First-principles data

When the aqueous oxidation of the Si-Si bond of SiH2(OH)-SiH3 (a cluster model of silicon) by H2O2 (3 further explicit waters, etchant at 1 mol/L, multistep oxidation) is calculated with LC-ωPBE-D3(BJ)/SMD//B3LYP-D4 (remark: this method missed its lab check), the ΔG_RC relative to isolated reactants (T = 25 °C) is 24.9 kJ mol⁻¹, the Gibbs free energy of the first transition state (Si-O bond formation and 2 H transfers) relative to the separated reactants at 25 °C is 75.1 kJ mol⁻¹, the Gibbs free energy of the first intermediate (adduct) relative to the separated reactants at 25 °C is 76.6 kJ mol⁻¹, the Gibbs free energy of TS2 (2 H transfers) relative to the separated reactants at 25 °C is 74.1 kJ mol⁻¹, the free energy of intermediate 2 (an adduct) with respect to the isolated reactants at 25 °C is 40.2 kJ mol⁻¹ and the Gibbs energy of the third transition state relative to the separated reactants (Si-O forms, Si-Si breaks, O-O breaks and H transfer, 25 °C) is 109.3 kJ/mol.
When the Si-O bond-breaking step in wet etching of low-k SiCOH (modeled by the Si(CH₃)₂(OH)-OH cluster) by H₃PO₄ in water (3 additional explicit water molecules, 1 M etchant, direct pathway without adduct formation) is calculated with r²SCAN-D4/SMD//B3LYP-D4 (remark: this method missed its lab check), the ΔG_RC relative to isolated reactants (T = 25 °C) is 7.2 kJ mol⁻¹, the ΔG‡ relative to separated reactants (Si-O forming, Si-O breaking, 2 H transfers, 25 °C) is 86.5 kJ mol⁻¹ and the Gibbs energy ΔG of the post-reactive complex relative to the reactants at infinite separation (25 °C) is -3.3 kJ mol⁻¹.
When HF₂⁻-mediated Ge–Si bond scission in the SiGe model cluster GeH(OH)₂-SiH₃ in water (3 additional explicit water molecules, 1 M etchant, direct pathway without adduct formation) is calculated with ωB97M-V/SMD//B3LYP-D4 (remark: this method missed its lab check), the ΔG_RC relative to isolated reactants (T = 25 °C) is 18.4 kJ mol⁻¹, the Gibbs energy of the first transition state relative to the separated reactants (Ge-F forms, Ge-Si breaks and 2 H transfers, 25 °C) is 141.5 kJ/mol, the relative free energy of the post-cleavage intermediate carrying a new group on its center (25 °C, sum of isolated reactants set to zero) is 131.6 kJ mol⁻¹, the Gibbs free energy of TS2 (3 H transfers) relative to the separated reactants at 25 °C is 133.5 kJ mol⁻¹ and the Gibbs energy ΔG of the post-reactive complex relative to the reactants at infinite separation (25 °C) is -33.4 kJ mol⁻¹.
We ran r²SCAN-D4/SMD//B3LYP-D4 on the Si-O bond-breaking step in wet etching of low-k SiCOH (modeled by the Si(CH₃)₂F-OSiH₃ cluster) by H₃PO₄ in water (3 additional explicit water molecules, 1 M etchant, associative mechanism) (remark: this method missed its lab check) and found that its ΔG_RC relative to isolated reactants (T = 25 °C) is 25.4 kJ mol⁻¹, its Gibbs free energy change for forming the intermediate adduct from the separated reactants at 25 °C is 75.6 kJ mol⁻¹, its Gibbs free energy of TS2 (Si–O bond cleavage with 3 H transfers) relative to the separated reactants at 25 °C is 78.4 kJ mol⁻¹ and its Gibbs energy ΔG of the post-reactive complex relative to the reactants at infinite separation (25 °C) is 17.4 kJ mol⁻¹.
When the aqueous cleavage of the Si-O bond of Si(C3H7)(OH)2-OSiH3 (a cluster model of a low-k film or a silane's monolayer) by acid hydrolysis with H3O⁺ (3 further explicit waters, etchant at 1 mol/L, associative path) is calculated with ωB97M-V/SMD//B3LYP-D4 (remark: this method missed its lab check; probably too high, as the hydronium must stay beside the bond), the ΔG_RC relative to isolated reactants (T = 25 °C) is 31.8 kJ mol⁻¹, the Gibbs free energy change for forming the intermediate adduct from the separated reactants at 25 °C is 89.3 kJ mol⁻¹, the ΔG(TS2, Si–O cleavage + H transfer) vs. separated reactants at 25 °C is 89.4 kJ mol⁻¹ and the Gibbs energy ΔG of the post-reactive complex relative to the reactants at infinite separation (25 °C) is 50.9 kJ mol⁻¹.
We ran LC-ωPBE-D3(BJ)/SMD//B3LYP-D4 on HF₂⁻ attack with Si–N bond breaking at the Si(NH₂)₂-NH site of a Si(NH₂)₂NH(SiH₂NH) ring cluster representing silicon nitride in aqueous medium (3 additional explicit water molecules, 1 M etchant, associative mechanism) (remark: this method missed its lab check) and found that its ΔG_RC relative to isolated reactants (T = 25 °C) is 28.4 kJ mol⁻¹, its Gibbs free energy of the first transition state (Si-F bond formation) relative to the separated reactants at 25 °C is 39.2 kJ mol⁻¹, its Gibbs free energy of the first intermediate (adduct) relative to the separated reactants at 25 °C is -23.5 kJ mol⁻¹, its free energy of intermediate 2 (an adduct) with respect to the isolated reactants at 25 °C is -40.2 kJ mol⁻¹ and its Gibbs energy ΔG of the post-reactive complex relative to the reactants at infinite separation (25 °C) is -110.9 kJ mol⁻¹.
When the aqueous cleavage of the Si-Si bond of SiH(OSiH3)(SiH3)-SiH3 (a cluster model of silicon's native oxide) by F⁻ (3 additional explicit water molecules, 1 M etchant, associative mechanism) is calculated with r²SCAN-D4/SMD//B3LYP-D4 (remark: this method missed its lab check), the ΔG_RC relative to isolated reactants (T = 25 °C) is 20.3 kJ mol⁻¹, the Gibbs free energy of the first intermediate (adduct) relative to the separated reactants at 25 °C is 27.7 kJ mol⁻¹, the free energy of intermediate 2, with the bond cleaved and a new group on the centre, relative to the isolated reactants at 25 °C is 60.9 kJ mol⁻¹, the relative free energy ΔG of the bond-cleaved intermediate Int3 bearing a new group on the centre at 25 °C (separated reactants taken as zero) is 66.1 kJ mol⁻¹, the Gibbs free energy change at 25 °C from the separated reactants to transition state 4 (H-transfer step) is 59.8 kJ mol⁻¹ and the Gibbs energy ΔG of the post-reactive complex relative to the reactants at infinite separation (25 °C) is -59.6 kJ mol⁻¹.
We ran ωB97M-V/SMD//B3LYP-D4 on the aqueous reaction HfF₃-OSi(OH)₃ + HF (Hf–O cleavage, Hf silicate cluster model) (explicit solvation by 3 further H2O, 1 mol dm⁻³ etchant, mechanism in which the metal first coordinates the new ligand) (remark: this method missed its lab check; includes the metal's uptake of water; the metal may hold too few waters; forms with a further bridge, which can be much lower, were left out) and found that its ΔG_RC relative to isolated reactants (T = 25 °C) is -79.9 kJ mol⁻¹, its Gibbs free energy of the first transition state (Hf-F bond formation) relative to the separated reactants at 25 °C is -43.7 kJ mol⁻¹, its G_rel of the 1st intermediate (intact bond, new metal-bound group other than H2O, T = 25 °C, referenced to separated reactants) is -44.4 kJ mol⁻¹, its ΔG(IM2) relative to isolated reactants (bond unbroken, new metal-bound group other than H₂O, T = 25 °C) is -82.1 kJ mol⁻¹, its free energy of intermediate 3 with respect to the isolated reactants at 25 °C (bond not yet cleaved, metal bearing a new group other than water) is -92.7 kJ mol⁻¹ and its Gibbs free energy of the fourth transition state (Hf-O bond cleavage) relative to the separated reactants at 25 °C is -72.2 kJ mol⁻¹.
When aqueous Si-O bond rupture in the Si(NHSiH₃)(OSiH₃)(OH)-OSiH₃ cluster model of Si oxynitride with H₃PO₄ as the etching species (3 additional explicit water molecules, 1 M etchant, associative mechanism) is calculated with PBE0-D3(BJ)/SMD//B3LYP-D4 (remark: this method missed its lab check), the ΔG_RC relative to isolated reactants (T = 25 °C) is 23.7 kJ mol⁻¹, the Gibbs free energy of the first intermediate (adduct) relative to the separated reactants at 25 °C is 0.3 kJ mol⁻¹, the free energy of intermediate 2 (an adduct) with respect to the isolated reactants at 25 °C is 55.2 kJ mol⁻¹, the free energy of the third transition state (Si-O bond breaking) with respect to the isolated reactants at 25 °C is 64.4 kJ mol⁻¹ and the Gibbs energy ΔG of the post-reactive complex relative to the reactants at infinite separation (25 °C) is 20.1 kJ mol⁻¹.
We ran r²SCAN-D4/SMD//B3LYP-D4 on the aqueous cleavage of the Si-N bond of Si(NH2)3-NHSiH3 (a cluster model of silicon nitride) by OH⁻ (3 further explicit waters, etchant at 1 mol/L, associative path) (remark: this method missed its lab check) and found that its ΔG_RC relative to isolated reactants (T = 25 °C) is 21.7 kJ mol⁻¹, its Gibbs free energy of the first transition state (Si-O bond formation) relative to the separated reactants at 25 °C is 60.3 kJ mol⁻¹, its Gibbs free energy of the first intermediate (adduct) relative to the separated reactants at 25 °C is 34.0 kJ mol⁻¹, its G_rel of the 2nd TS (H transfer, 25 °C, reference: reactants at infinite separation) is 53.1 kJ mol⁻¹, its free energy of intermediate 2 (an adduct) with respect to the isolated reactants at 25 °C is 57.2 kJ mol⁻¹ and its Gibbs energy ΔG of the post-reactive complex relative to the reactants at infinite separation (25 °C) is -19.5 kJ mol⁻¹.
When the aqueous cleavage of the Si-O bond of SiH2(OSiH3)-OSiH3 (a cluster model of hydrogen silsesquioxane) by acid hydrolysis with H3O⁺ (3 further explicit waters, etchant at 1 mol/L, associative path) is calculated with ωB97M-V/SMD//B3LYP-D4 (remark: this method missed its lab check; probably too high, as the hydronium must stay beside the bond), the ΔG_RC relative to isolated reactants (T = 25 °C) is 42.2 kJ mol⁻¹, the G_rel of the Si–O bond-forming, H-transfer transition state TS1 (25 °C, zero at separated reactants) is 80.2 kJ mol⁻¹, the Gibbs free energy change for forming the intermediate adduct from the separated reactants at 25 °C is 68.7 kJ mol⁻¹, the ΔG(TS2, Si–O cleavage + H transfer) vs. separated reactants at 25 °C is 81.5 kJ mol⁻¹ and the Gibbs energy ΔG of the post-reactive complex relative to the reactants at infinite separation (25 °C) is 53.3 kJ mol⁻¹.
When the aqueous cleavage of the Si-Si bond of SiH(OH)2-SiH3 (a cluster model of silicon) by water (3 further explicit waters, in pure water, direct path with no adduct) is calculated with ωB97M-V/C-PCM//B3LYP-D4 (remark: this method missed its lab check), the ΔG_RC relative to isolated reactants (T = 25 °C) is 9.5 kJ mol⁻¹, the relative Gibbs free energy of transition state 1 at 25 °C (Si–O bond making, Si–Si bond breaking and H transfer, separated reactants = 0) is 101.3 kJ mol⁻¹, the relative free energy of the post-cleavage intermediate carrying a new group on its center (25 °C, sum of isolated reactants set to zero) is 78.8 kJ mol⁻¹ and the Gibbs energy ΔG of the post-reactive complex relative to the reactants at infinite separation (25 °C) is -105.0 kJ mol⁻¹.